Crystal & Space group & Case & Functional & Result \\
\hline
Bi$_2$GeRh$_3$ & Cmc2$_1$ & (100) surface plane, 17.4 Å thick film & r2SCAN & surface energy per unit area 0.77 J/m² \\
C$_3$FeSc$_3$ & Cmcm & neutral missing Sc atom (site 2 of 2), 28-site supercell, all Δμ = 0 relative to the elemental phases & PBEsol & formation energy 5.27 eV \\